Computed values

1. sillenite-type Bi12SiO20(100) covered by orthorhombic Si2CN4(100): r2SCAN+rVV10 with HSE06 band edges valence offset (film less substrate) 0.36 eV, conduction offset (film less substrate) 2.93 eV